Relaxed structures from a DFT study of a Si vacancy near the interface of SiO2 on the polar faces of 4H-SiC (model 3)

They can include metastable forms and reference structures, such as a clean host or a free molecule. Learned potentials proposed many of the starting structures, and made any amorphous part.

A periodic cell (C91H8O62Si118, charge -1, net moment 1 μB), relaxed in r2SCAN:
279
Lattice="11.0972 0 0 -0.4268 11.089 0 -0.2774 0.1456 26.3739" pbc="T T T"
C 4.12 4.506 0.598
C 3.266 7.496 0.576
C 0.031 0.064 0.738
C 8.026 0.799 0.662
C 5.023 1.538 0.687
C 1.952 2.196 0.741
C 10.123 3.025 0.718
C 7.132 3.775 0.67
C 1.148 5.233 0.732
C 6.306 6.72 0.747
C 5.502 9.656 0.664
C 9.292 5.98 0.783
C 0.326 8.186 0.78
C 8.503 8.994 0.81
C 2.409 10.422 0.831
Si 3.709 2.763 1.228
Si 9.765 1.276 1.268
Si 6.731 2.039 1.303
Si 0.72 3.51 1.328
Si 8.845 4.255 1.317
Si 5.846 4.993 1.298
Si 2.859 5.75 1.257
Si 8.023 7.216 1.336
Si 5.005 7.952 1.291
Si 4.182 10.897 1.274
Si -0.11 6.469 1.361
Si 2.022 8.67 1.366
Si 10.222 9.458 1.4
Si 7.167 10.195 1.361
Si 1.618 0.557 1.612
C 9.723 1.29 3.189
C 6.72 2.035 3.188
C 3.714 2.774 3.154
C 0.74 3.512 3.218
C 8.849 4.251 3.206
C 5.852 4.994 3.183
C 2.877 5.744 3.166
C -0.104 6.474 3.242
C 8.01 7.23 3.217
C 5.001 7.954 3.184
C 2.031 8.68 3.25
C 7.158 10.177 3.229
C 4.161 10.902 3.186
C 10.17 9.44 3.273
C 1.606 0.558 3.399
Si 6.292 0.312 3.843
Si 8.433 2.523 3.832
Si 5.428 3.27 3.814
Si 2.451 4.015 3.823
Si 7.57 5.489 3.832
Si 4.576 6.228 3.824
Si 6.716 8.445 3.84
Si 3.336 1.062 3.881
Si 0.304 1.807 3.902
Si 10.56 4.75 3.857
Si 1.604 6.959 3.868
Si 9.719 7.711 3.875
Si 3.735 9.183 3.854
Si 0.759 9.902 3.942
Si 8.872 10.667 3.867
C 6.291 0.309 5.731
C 8.43 2.527 5.725
C 5.432 3.272 5.709
C 2.454 4.016 5.723
C 10.567 4.755 5.747
C 7.57 5.492 5.722
C 4.578 6.232 5.716
C 6.715 8.443 5.727
C 3.731 9.19 5.745
C 3.32 1.062 5.763
C 0.313 1.804 5.779
C 1.604 6.969 5.757
C 9.713 7.712 5.762
C 0.752 9.921 5.811
C 8.861 10.663 5.754
Si 6.715 2.039 6.345
Si 5.857 5 6.346
Si 1.603 0.572 6.412
Si 9.706 1.299 6.384
Si 3.731 2.79 6.371
Si 0.752 3.529 6.39
Si 8.857 4.26 6.354
Si 2.88 5.737 6.377
Si -0.102 6.482 6.39
Si 8 7.217 6.365
Si 5.007 7.952 6.363
Si 2.032 8.691 6.412
Si 10.136 9.434 6.416
Si 7.148 10.163 6.364
Si 4.16 10.91 6.384
C 6.711 2.038 8.217
C 3.722 2.789 8.247
C 8.863 4.268 8.226
C 5.854 5.003 8.225
C 8.006 7.222 8.243
C 5.004 7.951 8.239
C 7.147 10.156 8.242
C 1.596 0.579 8.302
C 9.709 1.295 8.254
C 0.755 3.529 8.274
C 2.875 5.742 8.261
C -0.098 6.494 8.274
C 2.024 8.703 8.294
C 10.138 9.442 8.303
C 4.148 10.909 8.26
Si 7.148 3.772 8.832
Si 7.994 0.798 8.853
Si 4.994 1.555 8.873
Si 2.034 2.302 8.946
Si 10.135 3.022 8.875
Si 4.145 4.503 8.897
Si 1.171 5.255 8.922
Si 9.291 5.998 8.882
Si 6.298 6.731 8.864
Si 3.3 7.465 8.912
Si 8.433 8.936 8.921
Si 5.433 9.674 8.877
Si 2.441 10.431 8.941
Si 10.987 0.081 8.95
Si 0.322 8.215 8.952
C 7.979 0.784 10.713
C 4.984 1.557 10.74
C 10.128 3.011 10.742
C 7.154 3.776 10.688
C 6.306 6.736 10.736
C 5.429 9.668 10.75
C 4.138 4.499 10.778
C 1.162 5.259 10.812
C 9.306 6.006 10.761
C 3.291 7.469 10.792
C 8.443 8.929 10.828
C 2.427 10.449 10.844
C -0.116 0.096 10.864
C 2.038 2.317 10.859
C 0.326 8.231 10.866
Si 6.706 2.042 11.274
Si 8.87 4.269 11.315
Si 5.862 5.003 11.302
Si 9.634 1.312 11.415
Si 0.726 3.537 11.441
Si 8.01 7.181 11.435
Si 5.005 7.942 11.386
Si 7.131 10.158 11.383
Si 4.156 10.928 11.398
Si 1.597 0.621 11.534
Si 3.755 2.789 11.526
Si 2.868 5.729 11.469
Si -0.096 6.495 11.469
Si 2.046 8.719 11.497
Si 10.14 9.463 11.52
C 6.715 2.035 13.079
C 8.886 4.292 13.138
C 5.86 5.012 13.111
C 4.296 10.812 13.229
C 9.502 1.3 13.311
C 0.469 3.478 13.264
C 2.899 5.851 13.304
C 5.025 7.904 13.256
C 7.121 10.129 13.254
C 3.931 2.713 13.424
C -0.082 6.517 13.385
C 8.017 7.143 13.36
C 2.061 8.756 13.423
C 1.51 0.706 13.45
C 10.147 9.494 13.472
Si 6.314 0.387 13.778
Si 8.256 2.689 13.849
Si 4.608 6.145 13.833
Si 6.72 8.38 13.834
Si 0.054 1.8 13.891
Si 5.649 3.33 13.889
Si 10.502 4.803 13.911
Si 7.519 5.3 13.882
Si 1.65 6.989 14.011
Si 9.707 7.718 14.012
Si 3.833 9.179 13.966
Si 8.744 10.668 13.985
Si 0.807 10.026 14.075
Si 2.79 1.768 14.454
C 7.154 3.756 15.111
O 6.449 0.606 15.397
O 10.808 1.718 15.501
O 4.869 5.957 15.451
H 9.685 7.681 15.496
O 6.687 8.275 15.463
O 3.384 0.721 15.598
O 1.988 2.804 15.554
O 10.247 4.817 15.55
O 4.187 9.12 15.608
O 8.427 10.646 15.625
O 1.736 7.128 15.668
O 1.022 10.055 15.732
H 7.161 3.74 16.196
Si 7.094 11.097 16.444
Si 5.523 8.743 16.486
Si 0.801 2.264 16.554
Si 1.956 11.052 16.628
Si 4.735 6.033 17.041
Si 10.574 4.775 17.12
Si 1.878 6.681 17.207
O 6.259 9.96 17.274
O 1.408 1.034 17.4
O 7.933 1.167 17.481
O 0.019 3.297 17.518
O 3.208 5.823 17.468
O 5.218 7.519 17.507
O 0.671 5.724 17.564
O 5.538 4.851 17.789
O 2.809 10.426 17.837
O 9.383 5.391 18.049
O 1.837 7.796 18.388
Si 7.613 1.64 18.964
O 7.034 3.146 19.015
Si 5.728 4.082 19.191
Si 9.668 6.197 19.447
O 10.539 7.583 19.428
Si 2.612 10.477 19.439
O 4.471 3.149 19.624
O 6.556 0.64 19.702
Si 0.943 8.162 19.696
O 9.004 1.615 19.8
O 1.183 9.774 19.831
O 3.083 0.899 20.049
O 8.21 6.607 20.001
O 3.855 9.576 19.977
O 5.984 5.189 20.343
O 10.461 5.126 20.389
O 5.935 7.848 20.519
Si 3.86 2.144 20.751
Si 6.805 6.51 20.779
O 1.41 7.578 21.149
Si 4.821 8.889 21.069
Si 6.296 0.565 21.311
Si 9.052 1.688 21.405
O 5.035 1.503 21.669
O 2.934 3.003 21.757
O 5.616 10.124 21.782
O 9.4 3.182 21.874
Si 10.378 4.464 21.855
O 10.136 0.659 22.008
O 7.61 1.216 22
O 2.802 5.65 22.103
O 3.872 8.053 22.067
Si 2.499 7.233 22.294
O 7.144 6.344 22.36
O 0.709 4.077 22.479
Si 2.313 4.204 22.636
O 9.694 5.56 22.808
O 8.733 9.64 23.251
Si 8.288 5.986 23.433
Si 9.499 11.058 23.446
O 2.021 7.587 23.843
O -0.129 11.015 24.114
O 2.731 4.154 24.216
O 8.667 7.283 24.3
Si 8.052 8.743 24.416
O 9.03 0.838 24.463
O 7.806 4.899 24.5
O 6.445 8.617 24.514
O 5.3 4.162 24.599
O 7.132 2.432 24.657
O 3.956 9.116 24.673
O 5.962 11.105 24.655
O 4.071 6.407 24.75
Si 3.164 7.736 25.042
Si 3.927 4.825 25.108
Si 7.59 0.997 25.186
Si 6.771 3.885 25.195
Si 5.381 9.679 25.185
Si 0.817 0.399 25.56
O 1.355 1.975 25.692
O 8.534 9.444 25.781
O 1.744 10.558 25.778
H 4.753 1.667 25.962
H 9.878 3.195 25.993
H 0.815 5.374 26.007
H 6.048 6.863 26.026
H 9.052 6.139 26.069
H 0.047 8.343 26.056

A periodic cell (C91H8O62Si118, charge -1, net moment 1 μB), relaxed in r2SCAN:
279
Lattice="11.0972 0 0 -0.4268 11.089 0 -0.2774 0.1456 26.3739" pbc="T T T"
C 4.12 4.504 0.595
C 3.267 7.494 0.576
C 0.033 0.063 0.738
C 8.027 0.797 0.661
C 5.026 1.536 0.688
C 1.954 2.194 0.741
C 10.126 3.023 0.717
C 7.134 3.773 0.668
C 1.15 5.232 0.732
C 6.308 6.719 0.747
C 5.503 9.654 0.663
C 9.294 5.979 0.781
C 0.329 8.185 0.78
C 8.506 8.991 0.81
C 2.412 10.421 0.831
Si 3.712 2.761 1.229
Si 9.768 1.275 1.268
Si 6.734 2.037 1.303
Si 0.722 3.509 1.328
Si 8.847 4.254 1.315
Si 5.847 4.992 1.296
Si 2.861 5.749 1.257
Si 8.025 7.214 1.336
Si 5.007 7.95 1.291
Si 4.185 10.896 1.275
Si -0.108 6.469 1.36
Si 2.025 8.669 1.366
Si 10.225 9.457 1.4
Si 7.169 10.194 1.36
Si 1.621 0.555 1.612
C 9.727 1.29 3.189
C 6.724 2.035 3.189
C 3.719 2.774 3.154
C 0.744 3.512 3.218
C 8.852 4.251 3.205
C 5.856 4.994 3.182
C 2.881 5.744 3.166
C -0.1 6.474 3.241
C 8.014 7.23 3.218
C 5.005 7.955 3.185
C 7.162 10.177 3.228
C 4.166 10.902 3.187
C 2.036 8.68 3.25
C 10.174 9.44 3.273
C 1.611 0.558 3.399
Si 6.297 0.312 3.844
Si 8.437 2.523 3.832
Si 5.433 3.27 3.814
Si 2.456 4.015 3.823
Si 7.574 5.49 3.831
Si 4.58 6.229 3.825
Si 6.72 8.446 3.841
Si 3.341 1.062 3.882
Si 0.309 1.808 3.903
Si 10.563 4.751 3.856
Si 1.608 6.959 3.867
Si 9.723 7.712 3.875
Si 3.739 9.183 3.855
Si 0.764 9.902 3.942
Si 8.876 10.667 3.868
C 6.298 0.311 5.733
C 8.437 2.528 5.726
C 5.44 3.273 5.71
C 2.461 4.017 5.723
C 10.572 4.757 5.745
C 7.576 5.494 5.721
C 4.585 6.234 5.717
C 6.721 8.446 5.728
C 3.738 9.191 5.746
C 3.327 1.062 5.765
C 0.32 1.805 5.778
C 1.611 6.97 5.755
C 9.719 7.716 5.762
C 0.758 9.922 5.811
C 8.867 10.665 5.756
Si 6.722 2.04 6.348
Si 5.864 5.002 6.346
Si 1.61 0.573 6.414
Si 9.714 1.301 6.385
Si 3.74 2.791 6.372
Si 0.758 3.531 6.387
Si 8.862 4.262 6.352
Si 2.887 5.739 6.375
Si -0.096 6.485 6.388
Si 8.007 7.22 6.365
Si 5.014 7.955 6.366
Si 2.038 8.691 6.412
Si 10.143 9.437 6.418
Si 7.154 10.166 6.369
Si 4.168 10.91 6.386
C 6.721 2.039 8.222
C 3.734 2.79 8.248
C 8.869 4.271 8.224
C 5.862 5.006 8.225
C 8.013 7.227 8.242
C 5.013 7.957 8.245
C 7.155 10.161 8.25
C 1.607 0.579 8.305
C 9.718 1.299 8.255
C 0.763 3.533 8.269
C 2.883 5.746 8.257
C -0.092 6.499 8.27
C 2.032 8.704 8.293
C 10.146 9.449 8.306
C 4.159 10.909 8.263
Si 7.155 3.774 8.832
Si 8.009 0.803 8.862
Si 5.005 1.553 8.877
Si 2.043 2.307 8.941
Si 10.142 3.027 8.872
Si 4.152 4.508 8.893
Si 1.177 5.261 8.915
Si 9.297 6.002 8.878
Si 6.307 6.734 8.865
Si 3.308 7.468 8.913
Si 8.443 8.94 8.923
Si 5.444 9.679 8.889
Si 2.454 10.428 8.942
Si 10.995 0.089 8.955
Si 0.33 8.22 8.952
C 8.006 0.793 10.725
C 4.999 1.55 10.748
C 10.139 3.026 10.734
C 7.159 3.778 10.69
C 6.318 6.74 10.737
C 2.053 2.322 10.848
C 4.147 4.51 10.775
C 1.167 5.268 10.797
C 9.311 6.012 10.755
C 3.302 7.471 10.793
C 8.457 8.935 10.831
C 5.444 9.675 10.771
C 2.446 10.441 10.844
C -0.103 0.11 10.876
C 0.333 8.238 10.866
Si 6.724 2.043 11.281
Si 8.876 4.275 11.31
Si 5.871 5.009 11.303
Si 9.671 1.345 11.447
Si 0.736 3.542 11.429
Si 8.022 7.188 11.434
Si 5.017 7.94 11.388
Si 7.157 10.166 11.394
Si 4.173 10.915 11.417
Si 1.614 0.621 11.514
Si 3.773 2.805 11.508
Si 2.866 5.734 11.464
Si -0.092 6.501 11.462
Si 2.053 8.713 11.503
Si 10.151 9.475 11.525
C 6.724 2.017 13.092
C 8.878 4.309 13.129
C 5.863 5.017 13.112
C 0.547 3.549 13.231
C 9.395 1.321 13.316
C 2.89 5.855 13.3
C 5.038 7.896 13.257
C 7.148 10.125 13.267
C 4.222 10.868 13.31
C 1.687 0.657 13.415
C 3.992 2.664 13.408
C -0.091 6.522 13.371
C 8.027 7.153 13.358
C 2.067 8.736 13.439
C 10.16 9.515 13.479
Si 6.344 0.349 13.777
Si 4.607 6.142 13.834
Si 6.734 8.378 13.839
Si 8.276 2.723 13.874
Si 5.668 3.347 13.897
Si 10.502 4.796 13.887
Si 7.525 5.317 13.876
Si 3.435 1.014 14.013
Si 1.631 6.967 14.018
Si 9.714 7.728 14.011
Si 3.85 9.146 13.965
Si 8.777 10.695 14.027
Si 0.815 10.021 14.071
Si 0.848 2.137 14.258
C 7.163 3.776 15.118
O 6.453 0.581 15.399
O 10.812 1.512 15.368
O 10.227 4.802 15.527
O 4.861 5.951 15.452
H 9.694 7.688 15.494
O 6.693 8.266 15.469
O 3.382 0.772 15.649
O 1.612 2.858 15.621
O 4.194 9.1 15.61
O 1.659 7.04 15.686
O 1.024 10.084 15.722
O 8.426 10.618 15.658
H 7.16 3.765 16.202
Si 5.528 8.725 16.493
Si 7.089 11.078 16.46
Si 0.535 2.152 16.637
Si 1.917 11.102 16.636
Si 4.737 6.02 17.044
Si 10.494 4.705 17.107
Si 1.829 6.549 17.212
O 6.251 9.946 17.288
O 1.309 1.002 17.459
O 7.921 1.161 17.486
O 10.708 3.14 17.526
O 3.22 5.804 17.481
O 5.229 7.502 17.513
O 0.738 5.441 17.564
O 5.544 4.837 17.791
O 2.77 10.451 17.835
O 9.365 5.475 17.994
O 1.73 7.685 18.372
Si 7.605 1.635 18.971
O 7.028 3.142 19.032
Si 5.708 4.062 19.193
Si 9.616 6.193 19.438
Si 2.586 10.46 19.435
O 10.481 7.577 19.46
O 4.454 3.114 19.608
O 6.545 0.634 19.703
Si 0.902 8.12 19.698
O 8.995 1.599 19.807
O 1.17 9.728 19.814
O 8.153 6.574 19.991
O 3.839 9.56 19.951
O 3.052 0.874 20.072
O 10.402 5.09 20.352
O 5.933 5.164 20.359
O 5.896 7.826 20.523
Si 3.841 2.126 20.75
Si 6.758 6.486 20.786
Si 4.792 8.882 21.06
O 1.375 7.547 21.154
Si 6.282 0.555 21.31
Si 9.041 1.672 21.411
O 5.022 1.495 21.668
O 2.923 3 21.751
Si 10.356 4.456 21.834
O 5.593 10.114 21.771
O 9.392 3.164 21.887
O 10.13 0.646 22.008
O 7.598 1.197 22.004
O 2.806 5.649 22.103
O 3.832 8.069 22.065
Si 2.476 7.226 22.297
O 0.699 4.094 22.448
O 7.114 6.33 22.364
Si 2.304 4.204 22.627
O 9.672 5.56 22.777
O 8.734 9.632 23.253
Si 8.272 5.978 23.424
Si 9.499 11.049 23.449
O 2.008 7.577 23.849
O -0.128 11.012 24.115
O 2.722 4.151 24.209
O 8.658 7.273 24.291
Si 8.05 8.735 24.415
O 9.028 0.831 24.463
O 7.805 4.89 24.495
O 6.443 8.614 24.514
O 5.296 4.155 24.597
O 7.129 2.427 24.656
O 4.066 6.402 24.747
O 3.954 9.11 24.673
O 5.96 11.1 24.654
Si 3.16 7.73 25.042
Si 3.921 4.819 25.103
Si 7.588 0.992 25.185
Si 6.768 3.88 25.193
Si 5.378 9.675 25.184
Si 0.82 0.398 25.561
O 1.358 1.974 25.692
O 8.538 9.434 25.78
O 1.747 10.557 25.778
H 4.755 1.665 25.963
H 9.881 3.194 25.993
H 0.817 5.373 26.007
H 6.05 6.862 26.026
H 9.053 6.138 26.066
H 0.05 8.343 26.056

A periodic cell (C91H8O62Si118, charge -1, net moment 1 μB), relaxed in r2SCAN:
279
Lattice="11.0972 0 0 -0.4268 11.089 0 -0.2774 0.1456 26.3739" pbc="T T T"
C 4.123 4.498 0.593
C 3.275 7.486 0.574
C 0.04 0.05 0.735
C 8.034 0.789 0.66
C 5.03 1.523 0.686
C 1.961 2.182 0.741
C 10.131 3.01 0.717
C 7.134 3.765 0.663
C 1.155 5.219 0.733
C 6.315 6.708 0.747
C 5.513 9.645 0.665
C 9.299 5.964 0.78
C 0.334 8.17 0.78
C 8.513 8.984 0.81
C 2.417 10.407 0.828
Si 3.718 2.751 1.225
Si 9.774 1.261 1.266
Si 6.738 2.026 1.3
Si 0.728 3.495 1.327
Si 8.849 4.24 1.312
Si 5.851 4.981 1.297
Si 2.866 5.739 1.257
Si 8.031 7.202 1.334
Si 5.015 7.939 1.291
Si 4.191 10.882 1.274
Si -0.103 6.453 1.36
Si 2.03 8.654 1.365
Si 10.232 9.443 1.399
Si 7.177 10.183 1.362
Si 1.627 0.541 1.609
C 9.732 1.268 3.187
C 6.73 2.015 3.187
C 3.726 2.754 3.152
C 0.749 3.491 3.217
C 8.855 4.23 3.203
C 5.861 4.973 3.184
C 2.888 5.723 3.167
C -0.095 6.453 3.241
C 8.018 7.209 3.219
C 5.013 7.932 3.186
C 2.043 8.656 3.249
C 7.168 10.155 3.231
C 4.172 10.879 3.186
C 10.179 9.418 3.273
C 1.617 0.534 3.397
Si 6.305 0.29 3.842
Si 8.443 2.502 3.829
Si 5.44 3.248 3.814
Si 2.462 3.993 3.821
Si 7.577 5.467 3.835
Si 4.586 6.206 3.829
Si 6.726 8.423 3.846
Si 3.348 1.039 3.877
Si 0.314 1.784 3.898
Si 10.566 4.729 3.853
Si 1.614 6.934 3.868
Si 9.727 7.687 3.875
Si 3.747 9.157 3.856
Si 0.771 9.875 3.938
Si 8.883 10.645 3.868
C 6.308 0.281 5.731
C 8.444 2.5 5.723
C 5.448 3.242 5.71
C 2.468 3.986 5.721
C 10.572 4.729 5.742
C 7.578 5.462 5.731
C 4.591 6.2 5.724
C 6.724 8.414 5.738
C 3.746 9.154 5.747
C 3.336 1.029 5.759
C 0.325 1.774 5.773
C 1.617 6.934 5.758
C 9.719 7.682 5.763
C 0.766 9.883 5.807
C 8.873 10.636 5.757
Si 6.734 2.01 6.347
Si 1.617 0.536 6.397
Si 9.718 1.273 6.384
Si 3.748 2.758 6.367
Si 0.759 3.503 6.375
Si 8.866 4.23 6.361
Si 5.866 4.966 6.36
Si 2.895 5.701 6.382
Si -0.094 6.452 6.386
Si 8.006 7.186 6.376
Si 5.018 7.917 6.38
Si 2.048 8.652 6.411
Si 10.147 9.401 6.411
Si 7.161 10.136 6.374
Si 4.179 10.875 6.378
C 6.737 2.003 8.219
C 3.742 2.745 8.241
C 8.874 4.233 8.24
C 5.86 4.958 8.246
C 4.175 10.864 8.249
C 1.612 0.532 8.277
C 9.723 1.267 8.255
C 0.763 3.504 8.25
C 2.893 5.696 8.272
C -0.088 6.464 8.269
C 8.008 7.184 8.258
C 5.015 7.903 8.268
C 2.046 8.653 8.296
C 10.148 9.403 8.295
C 7.164 10.123 8.257
Si 8.016 0.766 8.876
Si 5.026 1.508 8.859
Si 2.037 2.266 8.895
Si 10.157 2.991 8.88
Si 7.155 3.732 8.851
Si 4.154 4.447 8.925
Si 1.183 5.226 8.903
Si 9.301 5.967 8.885
Si 6.305 6.676 8.902
Si 3.31 7.409 8.941
Si 0.336 8.185 8.945
Si 8.448 8.897 8.93
Si 5.454 9.628 8.893
Si 2.469 10.386 8.913
Si 10.57 11.131 8.928
C 8.018 0.752 10.746
C 5.039 1.486 10.714
C 7.161 3.732 10.711
C 2.014 2.274 10.765
C 10.161 2.99 10.761
C 4.131 4.411 10.84
C 1.167 5.243 10.789
C 9.319 5.978 10.761
C 6.306 6.658 10.787
C 8.463 8.883 10.839
C 5.459 9.602 10.771
C 2.472 10.399 10.799
C -0.533 11.14 10.828
C 3.294 7.393 10.855
C 0.345 8.21 10.857
Si 6.735 2.007 11.327
Si 8.878 4.24 11.304
Si 1.613 0.566 11.423
Si 9.688 1.286 11.434
Si 0.759 3.53 11.404
Si 5.857 4.915 11.395
Si 5.019 7.877 11.422
Si 7.166 10.115 11.402
Si 4.205 10.868 11.38
Si 3.728 2.622 11.487
Si 2.851 5.642 11.502
Si -0.087 6.486 11.457
Si 8.018 7.137 11.458
Si 2.06 8.697 11.493
Si 10.16 9.438 11.52
C 6.778 1.991 13.133
C 8.9 4.268 13.107
C 5.818 4.897 13.223
C 4.24 10.917 13.243
C 1.678 0.69 13.282
C 0.767 3.658 13.309
C 4.987 7.837 13.295
C 7.167 10.088 13.276
C 9.68 1.332 13.352
C -0.076 6.539 13.376
C 8.028 7.104 13.379
C 2.093 8.764 13.422
C 2.73 5.55 13.478
C 10.196 9.505 13.48
Si 3.549 1.312 13.732
Si 6.363 0.333 13.77
Si 0.317 1.867 13.811
Si 8.338 2.668 13.87
Si 10.476 4.825 13.864
Si 7.528 5.228 13.925
Si 4.559 6.036 13.908
Si 6.724 8.321 13.862
C 2.005 4.231 13.998
Si 1.637 7.034 14.031
Si 9.714 7.73 14.014
Si 3.863 9.206 13.961
Si 8.815 10.683 13.997
Si 0.872 10.104 14.054
Si 5.686 3.185 14.207
C 7.348 3.726 15.175
O 6.461 0.502 15.398
O 3.485 1.045 15.382
O 0.166 1.986 15.427
O 1.986 3.972 15.415
O 10.173 4.918 15.495
O 4.787 5.963 15.521
H 9.71 7.701 15.498
O 6.685 8.231 15.493
O 4.231 9.207 15.601
O 8.496 10.687 15.64
O 1.838 7.276 15.66
O 1.095 10.411 15.694
H 7.374 3.725 16.259
Si 1.113 2.878 16.372
Si 2.508 0.397 16.481
Si 5.533 8.761 16.501
Si 7.135 11.083 16.453
Si 10.506 5.007 17.064
Si 4.645 6.071 17.103
O 1.912 1.752 17.203
Si 1.862 6.841 17.213
O 6.334 9.933 17.302
O 0.15 3.619 17.447
O 0.481 6.116 17.441
O 7.919 1.196 17.46
O 3.108 5.873 17.536
O 5.129 7.571 17.526
O 2.761 10.735 17.75
O 5.492 4.916 17.827
O 9.312 5.522 18.046
O 1.876 7.936 18.409
Si 7.606 1.69 18.938
O 7.06 3.211 18.984
Si 5.756 4.141 19.208
Si 9.649 6.336 19.438
O 10.529 7.72 19.418
Si 2.606 10.624 19.354
O 6.518 0.733 19.683
O 4.503 3.222 19.654
Si 0.933 8.305 19.686
O 8.999 1.615 19.768
O 1.181 9.918 19.771
O 3.846 9.682 19.859
O 8.209 6.757 20.026
O 3.08 1 20.066
O 6.045 5.245 20.355
O 10.446 5.244 20.358
O 5.879 7.909 20.479
Si 3.865 2.229 20.769
Si 6.793 6.61 20.78
Si 4.775 8.985 20.987
O 1.365 7.717 21.151
Si 6.281 0.642 21.294
Si 9.061 1.71 21.372
O 5.035 1.585 21.694
O 5.582 10.195 21.727
O 2.932 3.1 21.756
O 9.434 3.212 21.792
Si 10.36 4.53 21.802
O 10.131 0.679 21.997
O 7.614 1.263 21.977
O 3.817 8.183 22.006
O 2.779 5.751 22.067
Si 2.471 7.334 22.27
O 0.694 4.179 22.438
O 7.11 6.463 22.369
Si 2.295 4.304 22.612
O 9.627 5.574 22.773
O 8.745 9.648 23.247
Si 8.245 6.026 23.424
Si 9.505 11.07 23.434
O 2.03 7.629 23.841
O -0.122 11.025 24.102
O 2.697 4.234 24.196
O 8.681 7.291 24.316
Si 8.067 8.753 24.416
O 9.036 0.842 24.458
O 7.738 4.935 24.475
O 6.461 8.628 24.513
O 5.268 4.122 24.599
O 7.155 2.441 24.653
O 4.091 6.419 24.745
O 3.971 9.123 24.675
O 5.966 11.113 24.656
Si 3.177 7.743 25.039
Si 3.917 4.836 25.102
Si 7.599 1 25.184
Si 6.752 3.884 25.186
Si 5.394 9.682 25.186
Si 0.826 0.39 25.555
O 1.369 1.964 25.692
O 8.546 9.451 25.785
O 1.748 10.543 25.775
H 4.76 1.651 25.961
H 9.887 3.178 25.992
H 0.825 5.358 26.008
H 6.057 6.851 26.026
H 9.058 6.125 26.066
H 0.056 8.326 26.056
